{"compound": "Pb4SnGeBr12", "space_group": "C2/m", "method": "HSE06", "remark": "doubtful: it includes the strain energy of another functional's geometry", "excess enthalpy over a mechanical mixture of R3̄m Pb₂SnBr₆ and R3̄m Pb₂GeBr₆ [meV/atom]": -0.871}